Calculated properties

Crystal  Symmetry  Case  Functional  Result
Eu$_{2}$Sn$_{2}$O$_{7}$ (europium stannate)  Fd-3m  neutral $\mathrm{V_{O}}$ center (next to 4 Eu), periodic cell with 44 atoms  HSEsol  net spin moment of the cell 50 μB; largest spin moment on one atom 6.207 μB
intermetallic Mn$_{3}$Fe$_{4}$Co$_{2}$Ni  Pmmm  -  PET-OMat-S (machine-learned potential)  energy of formation 0.04 eV/atom
BeZn$_{2}$Te$_{3}$ (beryllium zinc telluride)  P3m1  (11-20) surface, 8.4 Å thick  SCAN  ionization energy 5.47 eV
CsNiF$_{3}$ (cesium nickel fluoride)  R3m  $\mathrm{Mn_{Ni}}$ center (site 1 of 2), 1/6 substitution  DFT (PBEsol)  calculated gap between filled and empty levels 0.436 eV
CrIrPt2  P4/mmm  neutral C interstitial, 32-atom cell, from the pure elements  MACE-MPA-0 (machine-learned potential)  defect formation energy 1.40 eV
intermetallic SrIn$_{5}$  P6/mmm  -  TM  density of states within about 0.2 eV of the Fermi level 0.500 states/eV per atom
MnZn2O3  Cc  -  HSE06 hybrid DFT  calculated widest gap near the Fermi level 1.822 eV; calculated gap between filled and empty levels 1.822 eV; largest spin moment on one atom 4.202 μB
La$_{2}$Sc$_{2}$BiSb (lanthanum scandium bismuth antimonide)  I4mm  -  HSEsol  density of states within about 0.4 eV of the Fermi level 0.946 states/eV per atom
intermetallic Ca$_{2}$Zn$_{2}$In  P4/mbm  $\mathrm{Ag_{In}}$ center, 1/6 substitution  MACE-MPA-0 (machine-learned potential)  substitution energy 0.45 eV
Ti$_{6}$CSb  R-3  $\mathrm{Pb_{Sb}}$ center, 1/4 substitution  HSE06 hybrid DFT  density of states within about 0.4 eV of the Fermi level 0.420 states/eV per atom
intermetallic SrPdAl$_{3}$  I4mm  (1 0 0) surface, 8.7 Å thick  r2SCAN meta-GGA  mean distance to the nearest neighbour 2.665 Å; distance between the film's outermost nuclei 6.678 Å; shortest distance between two atoms 2.462 Å
MnPdP (manganese palladium phosphide)  P4/nmm  -  HSE12s  net moment 0.98 μB/atom